Within r2SCAN + Kubo-Greenwood on PBEsol geometries, randomly placed Co vacancies in Co2Si (Pnma) (6.2 per 100 lattice sites, or 9% of the Co sites, begun with parallel moments, atoms at rest, averaged over directions) (remark: may be somewhat high, as the method gives the perfect crystal a resistivity too; unreliable and perhaps mostly an artifact, as the method gives even the perfect crystal a sizable resistivity; the host has few or slow carriers, so it may be off severalfold; any ferromagnetism of this host is weak, and may not be real; this functional tends to overestimate metals' moments) is found to have a spin-up residual resistivity (spin parallel to the initial moments) of 160 μΩ cm and a spin-down residual resistivity (spin antiparallel to the initial moments) of 380 μΩ cm.